PBEsol + Boltzmann transport run on Al-terminated CsCl-type NiAl(100) roughened by 0.75 monolayer of its own atoms on random lattice sites, mean of 2 samples, 131 Å² surface cell (remark: the same calculation in r2SCAN missed its lab check on pure metals) finished: 1 − p, with p the Fuchs specularity parameter (0 for specular reflection) = 0.851, surface-scattering contribution to the resistivity–thickness product per surface, thick-film limit = 9.75 μΩ cm nm
r²SCAN + Boltzmann transport run on Ru(11-20) surface of hcp Ru with one chemisorbed N atom per cell, 80 Å² surface cell (remark: this method missed its lab check) finished: 1 − p, with p the Fuchs specularity parameter (0 for specular reflection) = 0.791, Δρ·d per surface, thick-film limit, averaged over current directions = 6.09 μΩ cm nm, excess resistivity × film thickness per surface, thick-film limit, for current flow along [0001] = 3.12 μΩ cm nm, excess resistivity × film thickness per surface, thick-film limit, for current flow along [1-100] = 9.07 μΩ cm nm, diffuse-scattering cross-section of a single defect = 13.0 Å², defect-induced increase in the resistivity-thickness product, scaled to a defect density of 1 nm⁻² = 1.00 μΩ cm nm